adsorbed XeF2 on clean In0.5Ga0.5As(110), coverage 0.69 per nm², reacted: split into Xe (unbound), F (on Ga) and F (on As), 2 Xe-F bonds opened
functional: RPBE-D3//r2SCAN+rVV10
remark: the same calculation in r2SCAN+rVV10 missed its lab check; the alloy is an ordered stand-in; other products may be lower
energy change on reactive adsorption of the gas-phase molecule (negative if exothermic): -4.63 eV

OH adsorbed on AlN(0001), with OH on three in four of the top Al atoms and H2O on the rest, coverage 1.00 per nm², reacted: OH2 (with H from the surface, unbound)
functional: RPBE-D3//r2SCAN+rVV10
remark: not checked against measurements; the slab has an unscreened polarization field; the surface is metastable, as it has a lower form
energy change on reactive adsorption of the gas-phase molecule (negative if exothermic): -0.91 eV

Zr(NMe2)4 adsorbed on hydroxylated β-Ga2O3(010), with 5.8 terminal OH and 5.8 bridging OH per nm², coverage 0.73 per nm², reacted: ZrC8H26N4 (with H2 from the surface, on O)
functional: HSE06-D3//r2SCAN+rVV10
remark: not checked against measurements; other products may be lower
energy change on reactive adsorption of the gas-phase molecule (negative if exothermic): -3.22 eV

SiMe2Cl2 adsorbed on bare monoclinic HfO2(-111), coverage 0.76 per nm², reacted: split into SiC2H6Cl (on Hf and O) and Cl (on Hf), 1 Si-Cl bond opened
functional: rev-vdW-DF2//r2SCAN+rVV10
remark: not checked against measurements; other products may be lower
energy change on reactive adsorption of the gas-phase molecule (negative if exothermic): -2.41 eV

NO adsorbed on Si(100)-(2×1), with one NH2 and one H on each dimer, and every NH2 on the same side of the row, coverage 0.85 per nm², reacted: its N on 2 Si, inserted into a surface bond, and in the surface 1 Si-Si bond opened
functional: HSE06-D3//r2SCAN+rVV10
remark: not checked against measurements; other products may be lower
energy change on reactive adsorption of the gas-phase molecule (negative if exothermic): -1.65 eV

Zr(NMe2)4 adsorbed on Si0.5Ge0.5(100)-(2×1), with one Cl on each dimer atom, coverage 0.82 per nm², reacted: split into ZrC6H18N3Cl (with Cl from the surface, unbound) and C2H6N (on Si), 1 Zr-N bond opened
functional: rev-vdW-DF2//r2SCAN+rVV10
remark: not checked against measurements; one random arrangement of the alloy; other products may be lower
energy change on reactive adsorption of the gas-phase molecule (negative if exothermic): -1.57 eV

H2O2 adsorbed on the clean Pt(111) surface, coverage 0.94 per nm², reacted: split into 2 × OH (on Pt), 1 O-O bond opened
functional: r2SCAN+rVV10
remark: this method missed its lab check; other products may be lower
energy change on reactive adsorption of the gas-phase molecule (negative if exothermic): -2.76 eV

GaMe3 adsorbed on α-cristobalite SiO2(101) with 4.9 Cl per nm², coverage 0.61 per nm², reacted: split into GaC2H6Cl (with Cl from the surface, unbound) and CH3 (on Si), 1 Ga-C bond opened
functional: ωB97M-V//r2SCAN+rVV10
remark: not checked against measurements; other products may be lower
energy change on reactive adsorption of the gas-phase molecule (negative if exothermic): -1.23 eV

H2 on an unpassivated rutile SnO2(110) surface, coverage 0.78 per nm², reacted: split into H (on O) and H (on Sn), 1 H-H bond opened
functional: RPBE-D3//r2SCAN+rVV10
remark: depends on the slab's thickness; other products may be lower
energy change on reactive adsorption of the gas-phase molecule (negative if exothermic): -0.94 eV

HBr adsorbed on GaN(10-10) with one OH on each top Ga and one H on each top N, coverage 1.01 per nm², reacted: split into Br (unbound) and H (on O), 1 Br-H bond opened
functional: r2SCAN+rVV10
remark: not checked against measurements; other products may be lower
energy change on reactive adsorption of the gas-phase molecule (negative if exothermic): -1.10 eV

F2 adsorbed on bare TiN(111), ending in Ti, coverage 1.08 per nm², reacted: split into 2 × F (on Ti), 1 F-F bond opened
functional: RPBE
remark: the same calculation in r2SCAN+rVV10 missed its lab check; the slab's magnetism is unchecked
energy change on reactive adsorption of the gas-phase molecule (negative if exothermic): -9.99 eV

WF6 on chlorinated α-Al2O3(0001) (terminal Cl: 5.1 nm⁻², bridging OH: 5.1 nm⁻²), coverage 0.73 per nm², reacted: WF6Cl (with Cl from the surface, on Al)
functional: HSE06-D3//r2SCAN+rVV10
remark: not checked against measurements; other products may be lower
energy change on reactive adsorption of the gas-phase molecule (negative if exothermic): -0.41 eV